compound & system & theory & remark & energy cost of removal at the easiest site found, with any ligands abstracted from the surface [eV] \\
\hline
H-terminated Ge(111) (one H per top Ge atom) with 4.8 H per nm² additionally adsorbed & removal of one surface atom as GeH4(g), 1.25 nm^2 surface supercell & HSE06//r²SCAN+rVV10 & not checked against measurements; a rebuilt layer, which a real surface needn't reach; an upper bound & 1.25 \\